Simulation summary

Crystal  Space group  System  Theory  Remark  Result
a Ge dangling bond (backed by two Si and one Ge) near the interface of SiO2 on relaxed Si0.5Ge0.5(001)  -  0.5 Å into the Si0.5Ge0.5 from interface 2, total charge 0, reaction: Ge-H + NH3 → Ge-NH2 + H2  HISS  one path at one site in one model; the bonds that change differ from those named; an end point may not be fully relaxed; not checked against measurements  barrier for the forward reaction 1.63 eV; reverse activation energy 0.36 eV; reaction energy (negative = exothermic) 1.28 eV
M-phase (P21/c) Hf$_{0.5}$Zr$_{0.5}$O$_{2}$ (111) film with 6 layers of metal ions and vacuum on both sides  -  Hf and Zr in alternate planes, bare, doped with 1 Si for Hf per 49 Å² cell, dopants in the second cation layer  PBEsol on r2SCAN+rVV10 geometries  the same calculation in r2SCAN+rVV10 missed its lab check  energy change on moving Si from the middle of the film to this site (negative if favorable) -0.555 eV per Si
nitrogen vacancy with an added hydrogen atom near the interface of Al$_{2}$O$_{3}$ deposited on GaN(0001)  -  4.1 Å into the GaN from interface 1, the Ga face, (0001), of GaN against Al2O3  DFT (r2SCAN)  one site in one model; the passivant doesn't stay bonded at the defect; not checked against measurements  passivation energy referenced to molecular H$_{2}$ (negative = exothermic, E$_{F}$ at mid-gap of GaN) 0.23 eV
amorphous In-Ga-O with In:Ga = 1:1  -  Ga atom (bonded to 5 O at 1.80 to 2.10 Å), defect-free, quenched sample 5  HSE06 on r2SCAN geometries  such values missed their lab check; a learned potential made the glass  NQCC C_Q for Ga-71 -11.8 MHz
alpha-quartz SiO$_{2}$  -  (P$_{Si}$ + O$_{i}$) complex, net spin 1 μB at charge 0 and 0 μB at charge -1, in a metastable form at charge -1  HISS  this method missed its lab check  acceptor ionization energy (0/-) 4.44 eV; (0/-) CTL below the CBM 4.54 eV
cubic hafnium nitride (HfN)  Fm$\bar{3}$m, No. 225  P interstitial migration, at rest P takes a site of N and pushes that atom out  RPBE + harmonic transition-state theory on rescaled r2SCAN geometries and vibrations  not checked against measurements; the small cell strains the interstitial, raising its energy; the small cell strains the saddle, raising its energy; most of the impurity would be trapped at vacancies, so a measured diffusivity would be lower  common logarithm of the diffusion constant in m² s⁻¹ at 100 °C -45.4; common logarithm of the diffusion constant in m² s⁻¹ at 400 °C -28.0; common logarithm of the diffusion constant in m² s⁻¹ at 800 °C -20.0; effective activation energy of diffusivity, −k$_{B}$ d(ln D)/d(1/T), at 400 °C 2.89 eV; log10 of the diffusion pre-exponential factor D$_{0}$ (m²/s) at 400 °C -6.4
amorphous Ga$_{2}$O$_{3}$  -  O atom (bonded to 3 Ga; 2.47 Å from the defect) at an O vacancy holding two H (charge +2; as one H on metal and a hydroxyl; the missing O was bonded to 3 Ga; nearest metals Ga at 1.9 Å, Ga at 2.3 Å, Ga at 2.5 Å, Ga at 2.7 Å and Ga at 2.9 Å)  DFT (r2SCAN)  such values missed their lab check; a learned potential made the glass  ¹⁷O quadrupole coupling C_Q (eQV_zz/h) 4.89 MHz; electric field gradient asymmetry parameter 0.50
beta-Si3N4  P63/m  Al on Si's site next to C on Si's site, net spin 1 μB at charge -2 and 0 μB at charge -3  DD-r2SCAN  the pair isn't bound at some charges  mass-weighted displacement ΔQ between charge states -2 and -3 2.42 amu^½ Å; largest single-atom relaxation between charge states -2 and -3 0.42 Å
amorphous mixed oxide of indium, gallium and zinc in the atomic proportions 3:1:1  -  Ga atom (bonded to 4 O; 3.16 Å from the defect) at an O vacancy (charge 0; the missing O was bonded to 2 In, 1 Ga and 1 Zn; nearest metals Ga at 1.4 Å, In at 2.0 Å, In at 2.2 Å, Zn at 2.6 Å and Ga at 3.2 Å)  DFT (r2SCAN)  such values missed their lab check; a learned potential made the glass; it may ionize in a larger cell  NQCC C_Q for Ga-71 -12.4 MHz; electric field gradient asymmetry parameter 0.89
cubic Cu  Fm$\bar{3}$m, No. 225  brittle cleavage along a (111) sheet of Ag solutes occupying Cu lattice sites, 2.01 Ag per nm² or 1 per 9 primitive cells of the plane, neutral cell, cut between atomic planes 2.06 Å apart  RPBE on rescaled r2SCAN geometries  the same calculation in r2SCAN missed its lab check  change in relaxed ideal work of fracture per Ag atom (energy at the new surface minus that in the bulk, negative if embrittling) -0.48 eV; relative shift of the relaxed separation work from the pure-crystal value -6.6 %
gaseous AsMe2(OiPr)  -  name: isopropoxydimethylarsine  ωB97M-V//ωB97X-D3(BJ)  not checked against measurements; the ion is at best metastable  AEA -0.64 eV; vertical detachment energy of the anion 0.98 eV
exposed (100) plane of delta-phase ZnCl$_{2}$  -  reaction Zn* + 2 Cl* + 2 pyridine(g) → Zn vacancy + ZnCl2(py)2(g) (py = pyridine) at a top Zn atom (originally bonded to 4 Cl), 1.82 nm² cell  rev-vdW-DF2//r2SCAN+rVV10  not checked against measurements  overall reaction energy per removed atom 0.33 eV
a-SiOₓ (x = 1.5, Si$_{44}$O$_{66}$ model)  -  reaction Si-Si + H2 → Si-H + H-Si of one molecule with one Si-Si bond, at one 2.41 Å bond picked as typical, with the attacked Si bonded to 4 Si, and the leaving Si to 2 O and 2 Si at angles of 102°, 110° and 118° to the bond  r2SCAN+rVV10  not checked against measurements; the glass is a bond-switching model  ΔE(free molecule + empty glass → pre-reaction complex) -0.14 eV
gaseous PH2(OEt)  -  name: ethoxyphosphine  binary-encounter-Bethe (BEB) theory on G0W0 levels//ωB97X-D3(BJ)  not checked against measurements  electron-impact total ionization cross section (TICS) at 12 eV 0.408 Å²; electron-impact total ionization cross section (TICS) at 15 eV 1.53 Å²; electron-impact total ionization cross section (TICS) at 20 eV 4.10 Å²; electron-impact total ionization cross section (TICS) at 30 eV 7.97 Å²; electron-impact total ionization cross section (TICS) at 50 eV 11.1 Å²; electron-impact total ionization cross section (TICS) at 70 eV 11.7 Å²
α-Al$_{2}$O$_{3}$(0001) (hydroxylated, bridging OH: 15.3 nm⁻²)  -  band of the Mo-O stretch of O bonded to two Al and Mo (mixed with the Al-O stretch of OH bonded to two Al; Al-O stretch of O bonded to two Al and Mo; one mode per cell) at the reacting site after the step O-H* + MoOCl4 → O-MoOCl3* + HCl, 1.4 nm² cell  r2SCAN+rVV10  not checked against measurements; the product may have lower forms; less sure, as it couples to atoms that were held  out-of-plane IR intensity per cell 89 km/mol
amorphous mixed oxide of indium, gallium and zinc in the atomic proportions 2:3:1  -  Ga atom (bonded to 4 O; 3.88 Å from the defect) at an O vacancy with one H 2.6 Å away (charge -1; as H on metal; the missing O was bonded to 3 In; the metals nearest to the vacant site are In at 1.5 Å, In at 2.0 Å, In at 2.3 Å, Ga at 3.1 Å and Zn at 3.2 Å)  DFT (r2SCAN)  such values missed their lab check; a learned potential made the glass; metals trap two of the electrons, and in HSE06 such forms are almost never as stable as charge +1  NQCC C_Q for Ga-71 16.1 MHz; electric field gradient asymmetry parameter 0.76